DFT results

Compound, System, Theory, net magnetization [μB/atom], observed
cubic LaCoO3, at a pressure of 1.5 GPa, DFT-r2SCAN, 0.3, "LaCoO3 (phase not stated): saturation moment per atom = 0.14 μB (film, 10 K, epitaxially strained on LSAT(111))"